(dimethylamino)trimethylsilane adsorbed on OCH3-terminated α-cristobalite SiO2(101) (4.9 OCH3/nm²) (1.63 nm² cell) was studied in HSE06-D3(BJ)//r2SCAN+rVV10 (remark: not checked against measurements; a lower, reacted state exists), where its molecular adsorption energy, E(surface + molecule) − E(surface) − E(molecule) equals -0.49 eV.